Simulation summary

α-GaGeTe(0001) covered by hexagonal WC(10$\bar{1}$0)
functional: r²SCAN+rVV10 with HSE06 band edges
remark: this method failed a lab check: a barrier's change between two metals on one substrate
φ$_{Bn}$: 0.95 eV
φ$_{Bp}$: -0.15 eV

Fm-3m Ir(111) on P63/mmc Zr3Al3C5(0001)
functional: r²SCAN+rVV10
W$_{sep}$: 4.16 J m-2
d$_{min}$ (film–substrate): 2.42 Å
contact potential difference Φ(Ir) − Φ(Zr$_{3}$Al$_{3}$C$_{5}$): 2.77 eV

β-NaN$_{3}$(01$\bar{1}$2) with a cubic SrTiO$_{3}$(100) overlayer
functional: r²SCAN+rVV10 with HSE06 band edges
VBO (SrTiO$_{3}$ relative to NaN$_{3}$): 0.04 eV
CBO (SrTiO$_{3}$ relative to NaN$_{3}$): -1.86 eV

tetragonal ZrO$_{2}$(100) with a trigonal Rb$_{2}$PtC$_{2}$(10$\bar{1}$0) overlayer
functional: r²SCAN+rVV10
W$_{sep}$: 0.62 J m-2
d$_{min}$ (film–substrate): 2.69 Å
interface dipole barrier: -1.92 eV

RuAl/Ge(001) contact
functional: r2SCAN
specific interface energy γ$_{i}$: 0.97 J m-2

film of La(111) on ScN(001)
functional: r²SCAN+rVV10 with HSE06 band edges
φ$_{Bn}$: -0.45 eV

ScAl$_{3}$/O-terminated diamond(001) contact
functional: r²SCAN with HSE06 band edges
remark: this method failed its lab check
φ$_{Bn}$: 3.10 eV
φ$_{Bp}$: 2.20 eV

tetragonal CsN$_{3}$(101) with a monoclinic TiS$_{3}$(001) overlayer
functional: r²SCAN+rVV10 with HSE06 band edges
VBO (TiS$_{3}$ relative to CsN$_{3}$): 0.42 eV
CBO (TiS$_{3}$ relative to CsN$_{3}$): -3.90 eV

β-Al0.25Ga1.75O3/β-Al0.75In0.25GaO3 on β-Al0.25Ga1.75O3(−201)
functional: a dielectric-dependent hybrid + SOC
remark: this method failed a lab check: barrier for holes
VBO (β-Al$_{0.25}$Ga$_{1.75}$O$_{3}$ relative to β-Al$_{0.75}$In$_{0.25}$GaO$_{3}$): -0.074 eV

Pt(001) on AlN(10−10) (wurtzite structure)
functional: r²SCAN+rVV10
remark: this method failed its lab check
W$_{sep}$: 3.03 J m-2
effective work of adhesion min(W$_{sep}$, 2γ_metal): 3.03 J m-2
contact angle: 78 °

perovskite YScO$_{3}$(110) with a rhombohedral Sr$_{3}$P$_{2}$O$_{8}$(0001) overlayer
functional: r²SCAN+rVV10 with HSE06 band edges
VBO (Sr$_{3}$P$_{2}$O$_{8}$ relative to YScO$_{3}$): -1.56 eV
CBO (Sr$_{3}$P$_{2}$O$_{8}$ relative to YScO$_{3}$): -0.33 eV

Y$_{3}$Ge$_{5}$/CdTe(001) contact
functional: r2SCAN
specific interface energy γ$_{i}$: -0.17 J m-2

orthorhombic ThSe$_{2}$(101) with a SnSe(100) [Pnma] overlayer
functional: r²SCAN+rVV10 with HSE06 band edges
VBO (SnSe relative to ThSe$_{2}$): 0.74 eV
CBO (SnSe relative to ThSe$_{2}$): 0.67 eV

orthorhombic Ag$_{2}$BaSnS$_{4}$(001) covered by rutile IrO$_{2}$(110)
functional: r²SCAN+rVV10 with HSE06 band edges
remark: this method failed a lab check: a barrier's change between two metals on one substrate
φ$_{Bn}$: 1.09 eV
φ$_{Bp}$: 0.23 eV

cubic CrN(100) with a c-BN(100) overlayer
functional: r²SCAN+rVV10 with HSE06 band edges
VBO (BN relative to CrN): -0.62 eV
CBO (BN relative to CrN): 3.56 eV

MgS0.5625Te0.4375/Hg0.5625Mg0.4375S on InP(001)
functional: HSE06 + SOC
CBO (Hg$_{0.5625}$Mg$_{0.4375}$S relative to MgS$_{0.5625}$Te$_{0.4375}$): -1.666 eV
VBO (MgS$_{0.5625}$Te$_{0.4375}$ relative to Hg$_{0.5625}$Mg$_{0.4375}$S): 0.646 eV
computed energy gap of MgS$_{0.5625}$Te$_{0.4375}$: 2.755 eV
computed energy gap of Hg$_{0.5625}$Mg$_{0.4375}$S: 1.735 eV